## GeSe glass, one N2 molecule, at one cell's bottleneck, in a ring of 8 Ge and 5 Se atoms, centred 2.01 Å from the nearest atom of the undisturbed glass, closest contact N to Se 2.78 Å
r2SCAN+rVV10 results
remark: a learned potential made the glass; the barrier is only a lower bound for its path; a lower path may be missing; the top is approximate, as no saddle converged
hopping distance for the barrier crossing: 3.9 Å
largest net host-atom displacement for the hop across the barrier: 1.1 Å
E$_{m}$ of that single hop from its higher-energy site (coarser settings): 0.00 eV
energy barrier for that single jump from its lower-energy side at coarser settings: 1.20 eV